Computed values

## amorphous In-Zn oxide (In:Zn = 1:1), O atom (bonded to 4 In; 3.98 Å from the defect) at an O vacancy (charge 0; the missing O was bonded to 1 In and 3 Zn; nearest metals In at 1.9 Å, Zn at 2.0 Å, Zn at 2.3 Å, Zn at 2.4 Å and In at 2.9 Å)
r²SCAN results
remark: not checked against measurements; a learned potential made the glass; it may ionize in a larger cell; with the core hole its sign may differ
initial-state O 1s core-level binding energy shift relative to the O average in the defect-free film: -0.32 eV
initial-state contribution to the O 1s binding energy shift, referenced to the same atom with no defect present: -0.14 eV

## wurtzite ZnO (P63mc), Al on Zn's site next to Cu on Zn's site, charge 0, C1 symmetry, local vibrational mode: the 3rd highest of 7
r²SCAN results
remark: its lab check passed, but had no case like this; the structure may be metastable in r2SCAN
harmonic frequency ω: 673 cm-1

## Pt(111) (clean surface), ordered monolayer of the sulfonic acid C8H18O3S (R-SO3H → RSO3* + ½ H2, R = octyl), molecules packed at 5 per nm², 1 to a cell
BEEF-vdW on rev-vdW-DF2 geometries results
remark: not checked against measurements
substrate workfunction (WF) before SAM deposition: 5.92 eV

## adsorbed I atom on the mixed Ni–Si termination of NiSi(111) in the presence of preadsorbed Cl (6.9 atoms nm⁻²), simulation cell of 1.16 nm² in the surface plane
rev-vdW-DF2 results
remark: this method missed its lab check on clean surfaces
adsorption energy E_ads (negative = bound): -2.16 eV
coverage-induced change in adsorption energy from the clean surface (positive if weaker): 0.64 eV

## amorphous InGaZnO4 of low density (4.75 g/cm³), O atom (neighbours Ga at 1.94 Å (which has 4 O), Zn at 2.00 Å (4 O), In at 2.17 Å (5 O), In at 2.25 Å (5 O); 1.8 Å from the defect) at an O vacancy (charge +2; the missing O was bonded to 2 In and 1 Ga; nearest metals Ga at 1.7 Å, In at 2.5 Å, In at 2.7 Å, Zn at 3.1 Å and In at 3.4 Å), 1 eV broadening, energy scale calibrated to ZnO's measured peak
LAK with a full core hole on r²SCAN geometries results
remark: not checked against measurements; a learned potential made the glass
cross section at the 1st of 3 maxima in the O K-edge NEXAFS spectrum: 1.08 Mb
O K-edge absorption cross section at the 2nd of 3 peaks: 0.82 Mb
σ_abs at the 3rd of 3 O K-edge peaks: 0.46 Mb

## gas-phase dissociation SeCl(OtBu)⁻ → Se(OtBu)⁻ + Cl
ωB97M-V//ωB97X-D3(BJ) results
remark: not checked against measurements
energy change on dissociation at 0 K: 2.53 eV

## C substituting for O, with H added, near the a-HfO2/a-In3GaZn2O8 interface, at a depth of 6.4 Å in amorphous In3GaZn2O8 from interface 2
TASK results
remark: one site in one model; one charge is only metastable; the glass itself may hold the carrier; the passivant doesn't stay bonded at the defect; includes a wider rearrangement of the stack; the same calculation in HSE06 missed its lab check
(+7/+6) charge transition level above the VBM of amorphous In3GaZn2O8: 2.97 eV

## a-HfO2, initially bare, after adding HBr at 7.5 nm⁻², recoil ejection of Br from the surface, kick along the outward normal to the Br atom, which has no covalent bonds to the surface and lies 2.23 Å below the highest atom, 1.19 nm² cell at 0 K
r²SCAN molecular dynamics results
remark: not checked against measurements; it's an ion on the surface but leaves neutral, so this includes moving an electron; a learned potential made the glass; from the kinematics of one elastic head-on hit from behind, so not a sputtering threshold
E_min for He ions to deliver the threshold recoil: 28.4 eV
E_min for Ne ions to deliver the threshold recoil: 8.01 eV
E_min for Ar ions to deliver the threshold recoil: 5.80 eV
E_min for Kr ions to deliver the threshold recoil: 5.16 eV
E_min for Xe ions to deliver the threshold recoil: 5.48 eV
minimum electron kinetic energy needed to reach the recoil threshold: 162 keV